gaseous Co(acac)I, acac: acetylacetonate by ωB97M-V//ωB97X-D3(BJ) => ground-state spin multiplicity 4
gaseous Ru(CH3CH(CH3)O)Cl3 by ωB97M-V//ωB97X-D3(BJ) => ground-state spin multiplicity 1
gaseous Ru(cyclo[CHCHCHCHN])(Si(OH)3) by ωB97M-V//ωB97X-D3(BJ) => ground-state spin multiplicity 1
gaseous CoCp(thf), name: (cyclopentadienyl)(tetrahydrofuran)cobalt by ωB97M-V//ωB97X-D3(BJ) => ground-state spin multiplicity 3
gaseous NiH(Me-amd), Me-amd: N,N'-dimethylacetamidinate by ωB97M-V//ωB97X-D3(BJ) => ground-state spin multiplicity 3
gaseous V(NHMe)4⁻, anion of: tetrakis(methylamido)vanadium by ωB97M-V//ωB97X-D3(BJ) => ground-state spin multiplicity 3